[HSE06 on r2SCAN geometries] amorphous oxide of In and Zn in the atomic ratio 1:3, Zn atom (bonded to 4 O; to 5 O without the defect; 2.66 Å from the defect) at an O vacancy with one H 3.4 Å away (charge -1; as H on metal; the missing O was bonded to 3 In and 1 Zn; the metals nearest to the vacant site are In at 1.7 Å, Zn at 2.0 Å, Zn at 2.2 Å, Zn at 2.7 Å and Zn at 3.0 Å) (remark: such values missed their lab check; a learned potential made the glass; it may ionize in a larger cell; metals trap two of the electrons, and in HSE06 such forms are almost never as stable as charge +1): quadrupole coupling C_Q of ⁶⁷Zn = 14.8 MHz
[HSE06 on r2SCAN geometries] amorphous Ga-Zn oxide (Ga:Zn = 1:5), Zn atom (bonded to 4 O; 3.49 Å from the defect) at interstitial H (charge -1; as H on metal; nearest metals Zn at 1.7 Å, Zn at 1.7 Å, Zn at 2.2 Å, Zn at 2.8 Å and Zn at 3.4 Å) (remark: such values missed their lab check; a learned potential made the glass; usually not the lowest form at this charge; the sign means little, as η is near 1): quadrupole coupling C_Q of ⁶⁷Zn = 19.7 MHz
[r2SCAN] amorphous oxide of In and Zn in the atomic ratio 1:2, Zn atom (bonded to 4 O; 3.85 Å from the defect) at an O vacancy holding one H (charge +1; as H on metal; the missing O was bonded to 1 In and 3 Zn; nearest metals Zn at 1.7 Å, In at 1.9 Å, Zn at 2.2 Å, Zn at 2.7 Å and In at 3.3 Å) (remark: such values missed their lab check; a learned potential made the glass; the sign means little, as η is near 1): quadrupole coupling C_Q of ⁶⁷Zn = 12.7 MHz, field-gradient asymmetry η = 0.99
[r2SCAN] amorphous oxide of In and Zn in the atomic ratio 1:5, Zn atom (bonded to 4 O; 3.57 Å from the defect) at interstitial H (charge -1; as H on metal; nearest metals Zn at 1.7 Å, In at 1.9 Å, Zn at 2.7 Å, Zn at 2.8 Å and Zn at 3.0 Å) (remark: such values missed their lab check; a learned potential made the glass; usually not the lowest form at this charge; includes a lasting rearrangement of the glass): quadrupole coupling C_Q of ⁶⁷Zn = 31.0 MHz, field-gradient asymmetry η = 0.67
[LAK on r2SCAN geometries] amorphous oxide of Ga and Zn in the atomic ratio 1:2, Zn atom (bonded to 4 O; 3.84 Å from the defect) at an O vacancy holding two H (charge 0; as two H on metals; the missing O was bonded to 1 Ga and 3 Zn; nearest metals Ga at 1.7 Å, Zn at 2.2 Å, Zn at 2.4 Å, Zn at 2.5 Å and Zn at 3.3 Å) (remark: such values missed their lab check; a learned potential made the glass; includes a lasting rearrangement of the glass): quadrupole coupling C_Q of ⁶⁷Zn = 22.8 MHz
[r2SCAN] amorphous 1:3:2 indium-gallium-zinc oxide, Zn atom (bonded to 5 O; 3.30 Å from the defect) at an O vacancy (charge +2; the missing O was bonded to 2 Ga and 1 Zn; nearest metals Ga at 1.9 Å, Zn at 2.1 Å, Ga at 2.6 Å, Ga at 3.2 Å and Zn at 3.3 Å) (remark: such values missed their lab check; a learned potential made the glass; the sign means little, as η is near 1): quadrupole coupling C_Q of ⁶⁷Zn = -11.0 MHz, field-gradient asymmetry η = 0.95
[r2SCAN] amorphous oxide of Ga and Zn in the atomic ratio 2:1, Zn atom (bonded to 4 O; 3.82 Å from the defect) at interstitial H (charge -1; as H on metal; nearest metals Ga at 1.6 Å, Ga at 2.0 Å, Ga at 2.5 Å, Ga at 3.1 Å and Zn at 3.4 Å) (remark: such values missed their lab check; a learned potential made the glass; usually not the lowest form at this charge): quadrupole coupling C_Q of ⁶⁷Zn = -13.4 MHz, field-gradient asymmetry η = 0.32
[LAK on r2SCAN geometries] amorphous 1:1:4 indium-gallium-zinc oxide, Zn atom (bonded to 4 O and 1 H; to 4 O without the defect; 2.16 Å from the defect) at interstitial H (charge -1; as H on metal; nearest metals In at 1.8 Å, In at 2.1 Å, Zn at 2.2 Å, Zn at 2.4 Å and Zn at 3.2 Å) (remark: such values missed their lab check; a learned potential made the glass; usually not the lowest form at this charge): quadrupole coupling C_Q of ⁶⁷Zn = 24.2 MHz
[HSE06 on r2SCAN geometries] amorphous In-Zn oxide (In:Zn = 5:1), Zn atom (bonded to 5 O; 3.00 Å from the defect) at an O vacancy (charge +2; the missing O was bonded to 2 In and 1 Zn; nearest metals Zn at 2.3 Å, In at 2.3 Å, In at 2.5 Å, Zn at 3.0 Å and Zn at 3.1 Å) (remark: such values missed their lab check; a learned potential made the glass): quadrupole coupling C_Q of ⁶⁷Zn = -18.2 MHz
[LAK on r2SCAN geometries] amorphous oxide of In and Zn in the atomic ratio 2:1, Zn atom (with a share of the trapped electrons; neighbours O at 1.94, 1.94 and 2.29 Å; nearest metal In at 2.72 Å; 2.82 Å from the defect) at an O vacancy holding one H (charge -1; as H on metal; the missing O was bonded to 4 In; nearest metals In at 1.7 Å, In at 2.4 Å, In at 2.5 Å, In at 2.5 Å and Zn at 2.8 Å) (remark: such values missed their lab check; a learned potential made the glass; it may ionize in a larger cell; metals trap two of the electrons, and in HSE06 such forms are almost never as stable as charge +1; includes a lasting rearrangement of the glass): quadrupole coupling C_Q of ⁶⁷Zn = 30.1 MHz, field-gradient asymmetry η = 0.22
[HSE06 on r2SCAN geometries] amorphous 2:1:3 indium-gallium-zinc oxide, Zn atom (bonded to 4 O at 1.90 to 2.01 Å), pristine structure from quench run 4 (remark: such values missed their lab check; a learned potential made the glass): quadrupole coupling C_Q of ⁶⁷Zn = 20.4 MHz
[r2SCAN] amorphous 5:1:3 indium-gallium-zinc oxide, Zn atom (bonded to 5 O; 3.66 Å from the defect) at an O vacancy holding one H (charge +1; as H on metal; the missing O was bonded to 1 In, 1 Ga and 1 Zn; nearest metals Ga at 1.7 Å, Zn at 1.8 Å, In at 2.3 Å, Zn at 3.4 Å and In at 3.5 Å) (remark: such values missed their lab check; a learned potential made the glass): quadrupole coupling C_Q of ⁶⁷Zn = 20.6 MHz, field-gradient asymmetry η = 0.71
[LAK on r2SCAN geometries] amorphous Ga-Zn oxide (Ga:Zn = 1:1), Zn atom (bonded to 4 O; 3.10 Å from the defect) at interstitial H (charge -1; as H on metal; nearest metals Zn at 1.6 Å, Ga at 2.1 Å, Ga at 2.4 Å, Zn at 3.0 Å and Zn at 3.1 Å) (remark: such values missed their lab check; a learned potential made the glass; usually not the lowest form at this charge): quadrupole coupling C_Q of ⁶⁷Zn = 32.9 MHz
[HSE06 on r2SCAN geometries] amorphous 2:3:1 indium-gallium-zinc oxide, Zn atom (bonded to 4 O; 3.02 Å from the defect) at interstitial H (charge -1; as a hydroxyl; nearest metals Ga at 2.3 Å, In at 2.8 Å, In at 2.8 Å, In at 2.9 Å and Ga at 2.9 Å) (remark: such values missed their lab check; a learned potential made the glass; metals trap two of the electrons, and in HSE06 such forms are almost never as stable as charge +1; includes a lasting rearrangement of the glass; the sign means little, as η is near 1): quadrupole coupling C_Q of ⁶⁷Zn = 7.1 MHz
[r2SCAN] amorphous 3:1:1 indium-gallium-zinc oxide, Zn atom (bonded to 4 O; 3.32 Å from the defect) at an O vacancy (charge +2; the missing O was bonded to 2 In and 1 Ga; nearest metals Ga at 2.1 Å, In at 2.2 Å, In at 2.3 Å, In at 3.2 Å and Zn at 3.3 Å) (remark: such values missed their lab check; a learned potential made the glass; includes a lasting rearrangement of the glass): quadrupole coupling C_Q of ⁶⁷Zn = 27.5 MHz, field-gradient asymmetry η = 0.30
[HSE06 on r2SCAN geometries] amorphous 2:1:2 indium-gallium-zinc oxide, Zn atom (bonded to 4 O at 1.89 to 2.02 Å), pristine structure from quench run 5 (remark: such values missed their lab check; a learned potential made the glass; the sign means little, as η is near 1): quadrupole coupling C_Q of ⁶⁷Zn = -16.4 MHz